Calculated properties

formula & case & theory & Si(central)–O(leaving) Wiberg index & net atomic charge of the silicon centre from intrinsic atomic orbitals [e] & IAO charge q(O) of the leaving atom [e] \\
\hline
second transition state in the aqueous cleavage of the Si-O bond of Si(OH)3-OZr(OH)3 (a cluster model of a silicate of Zr) by OH⁻ & 3 further explicit waters, etchant at 1 mol/L, associative path; at this point: H transfer & ωB97M-V/SMD//B3LYP-D4 & 0.59 & 1.88 & -0.85 \\
fourth transition state in the aqueous cleavage of the Si-O bond of Si(OH)2-O in the ring Si(OH)2O(Si(OH)2O)3 (a cluster model of SiO2) by HF with H3O⁺ & 3 further explicit waters, etchant at 1 mol/L, its parts already together, associative path; at this point: Si-O breaks & ωB97M-V/SMD//B3LYP-D4 & 0.23 & 1.96 & -0.86 \\
third transition state in the aqueous cleavage of the Si-O bond of Si(OH)3-OSn(OH)3 (a cluster model of a silicate of Sn) by water (helped by H3PO4) & 3 further explicit waters, etchant at 1 mol/L, associative path; at this point: H transfer & ωB97M-V/SMD//B3LYP-D4 & 0.57 & 1.88 & -0.84 \\
the second transition state in the aqueous cleavage of the Si-O bond of Si(OSiH3)(OH)2-OSiH3 (a cluster model of SiO2) by H3PO4 & 3 further explicit waters, etchant at 1 mol/L, associative path; at this point: H transfer & ωB97M-V/SMD//B3LYP-D4 & 0.46 & 1.87 & -0.92 \\